orthorhombic Rh5W3 [Amm2]; PBEsol; density of states within about 0.4 eV of the Fermi level: 0.747 states/eV per atom
hexagonal C6MoNbW4 [P-6m2], neutral Mo-on-W antisite defect (site 1 of 2), 48-site supercell; HSE06; density of states within about 0.4 eV of the Fermi level: 0.214 states/eV per atom
antiperovskite CNi3Zn; r2SCAN; density of states within about 0.4 eV of the Fermi level: 0.680 states/eV per atom
tetragonal Cu2HfSc3 [P4/mmm], neutral vacancy on the Cu sublattice, 24-site supercell; r2SCAN; density of states within about 0.4 eV of the Fermi level: 0.989 states/eV per atom